With rev-vdW-DF2, we obtain for the band of the symmetric C-H stretch of CH3 bonded to C (2 modes per cell) at the reacting site after the step O-H* + Ru(EtCp)(dmpd) → O-Ru(dmpd)* + EtCpH (dmpd = 2,4-dimethylpentadienyl) on α-cristobalite SiO₂(101) with a single-silanol density of 4.9 nm⁻² (1.6 nm² surface cell) (remark: such values missed their lab check in r2SCAN+rVV10; the product may have lower forms) an intensity-weighted centroid of the harmonic frequencies of 2932 cm-1.